According to LC-ωPBE, a Ga dangling bond back-bonded to three As atoms near the HfO2/GaAs(110) interface (1.0 Å into the GaAs from interface 2, the lower (110) face of GaAs against HfO2, total charge 0, reaction: Ga• + HCl → Ga-Cl + H) (remark: one path at one site in one model; the released atom ends up bonded, not free; an end point may not be fully relaxed; not checked against measurements) has a forward energy barrier of 0.66 eV, a reverse reaction barrier of 1.88 eV and an energy difference between final and initial states, E_f − Ei of -1.21 eV. At the r²SCAN level, a silicon dangling bond back-bonded to three carbon atoms near the interface of SiO2 on the polar basal faces of 4H-SiC (model #3) (0.6 Å into the 4H-SiC from interface 1, the Si face, (0001), of 4H-SiC against SiO2, total charge 0, reaction: Si• + NH3 → Si-NH2 + H) (remark: one path at one site in one model; the bonds that change differ from those named; the released atom ends up bonded, not free; not checked against measurements) shows a forward energy barrier of 0.65 eV, a reverse reaction barrier of 1.68 eV and an energy difference between final and initial states, E_f − Ei of -1.03 eV. According to HSE06, Si dangling-bond defect of the Si_2O≡Si type near the interface of SiO2 on Si(001) (1.2 Å into the Si from interface 1, total charge 0, reaction: Si-H → bare Si + H on a nearby anion) (remark: one path at one site in one model; this method missed its lab check) has a forward energy barrier of 3.08 eV. According to r²SCAN, a Si dangling bond with three O back-bonds near the nitrided SiO2/Si0.75Ge0.25(110) interface, with the Si0.75Ge0.25 strained to Si (6.1 Å into the amorphous SiO2 from interface 1, total charge 0, reaction: Si• + HF → Si-F + H) (remark: one path at one site in one model; the released atom ends up bonded, not free; the reactants have a lower arrangement; not checked against measurements) has a forward energy barrier of 0.84 eV and an energy difference between final and initial states, E_f − Ei of -1.76 eV.